{"formula": "near-interface Ga_Si in an a-SiO2/a-InGaZnO4 stack", "case": "at a depth of 1.8 Å in amorphous SiO2 from interface 2, 4-fold coordinated by O", "xc": "hybrid DFT (HSE06)", "remark": "one site in one model; a metastable level; involves a charge at which the stack's own anions bond to each other; not converged with the cell's size; this method missed its lab check", "transition level above valence band of amorphous InGaZnO4 (+1/0) [eV]": 0.93, "transition level below conduction band of amorphous InGaZnO4 (+1/0) [eV]": 1.69, "transition level above valence band of amorphous SiO2 (+1/0) [eV]": 1.98, "transition level below conduction band of amorphous SiO2 (+1/0) [eV]": 5.50}
{"formula": "O-site C with added F close to the a-Al2O3/a-InGaZnO4 interface", "case": "depth in a-InGaZnO4 = 1.2 Å, relative to interface 1", "xc": "HISS", "remark": "one site in one model; one charge is only metastable; the glass itself may hold the carrier; includes a wider rearrangement of the stack; its depth differs with its charge; the same calculation in HSE06 missed its lab check", "transition level above valence band of amorphous InGaZnO4 (0/-1) [eV]": 3.70}